[r²SCAN+rVV10] Hg₃AsBr₃ [No. 62]: net spin moment = 0.00 μB/atom
[DFT (r2SCAN)] In₄MgSc₃ [No. 139] (remark: the magnetic order is undecided): net spin moment = 0.12 μB/atom